Computed values

## FeAl in Pm-3m, #221, cleavage along the (111) plane, cleaved between atomic layers 0.82 Å apart, one surface Fe-terminated and the other Al-terminated
r²SCAN+rVV10 on r²SCAN geometries results
remark: not checked against measurements
relaxed work of separation W_sep in the 1×1 surface cell (both surfaces combined): 7.11 J m⁻²
unrelaxed work of separation (both surfaces combined): 7.40 J m⁻²
σ_max of the rigid traction–separation curve (estimated at the r²SCAN peak position): 40.9 GPa

## a-SiO_x with x = 1.5 (simulation cell: Si44O66), one He atom, at the minimum-energy site of one simulation cell, centre 2.85 Å from the closest atom of the guest-free glass, closest contact He···O = 2.87 Å
r²SCAN+rVV10 results
remark: not checked against measurements; the glass is a bond-switching model
dissolution energy (referenced to the free gas, negative if favorable): -0.04 eV
change in zero-point energy on dissolution: 0.02 eV

## wurtzite AlN in P63mc, Re on Al's site, net spin 0 μB at charge 0 and 1 μB at charge -1, in a metastable form at charge -1
r2SCAN results
remark: this method missed its lab check
(−/0) thermodynamic transition level above the valence band edge: 4.06 eV
(−/0) thermodynamic transition level below the conduction band edge: 0.85 eV

## 4H-SiC in P6_3mc, #186, S–F defect pair (S_C–F_i), 4H polytype, charge 0, spin 1/2, on the hexagonal site of C, about Cs symmetry, nucleus: Si with 4 C at 1.87 to 1.89 Å, 3.12 Å from the atom with the most spin, mean of 2 alike
PBEsol on HSE06 geometries results
remark: probably depends on the cell's size; a mean over unlike nuclei or directions; rough, as it's sensitive to the k-mesh; the isotropic part lacks core polarization
²⁹Si Fermi contact term: -23.7 MHz
anisotropic HF interaction constant b for ²⁹Si (defined by A∥ = a + 2b): -1.28 MHz